Computed values

t-Hf<sub>0.5</sub>Zr<sub>0.5</sub>O<sub>2</sub> (110) slab in vacuum (P42/nmc, 8 cation layers), orientation given in the axes of a 3.6 × 3.6 × 5.2 Å cell, Hf planes alternating with Zr planes, both faces clean
functional: one-shot HSE06 on r2SCAN+rVV10 orbitals and geometries
remark: not checked against measurements
total energy of the corresponding bulk phase relative to the bulk m-phase (P21/c): 125.9 meV per cation

Pca2_1 HfO<sub>2</sub> (111) slab in vacuum (8 cation layers), bare slab, in-plane cell relaxed, areas taken before relaxation, polar axis [001]
functional: one-shot HSE06 on r2SCAN+rVV10 orbitals and geometries
remark: not checked against measurements
total energy of the corresponding bulk phase relative to the bulk m-phase (P21/c): 71.9 meV per cation

t-ZrO<sub>2</sub> (101) slab in vacuum (P42/nmc, 5 cation layers), Miller indices refer to a 3.6 × 3.6 × 5.2 Å cell, 4 O per 45 Å² cell on each surface replaced by 2 F each
functional: LDA on r2SCAN+rVV10 geometries
remark: not checked against measurements
total energy of the corresponding bulk phase relative to the bulk m-phase (P21/c): 54.7 meV per cation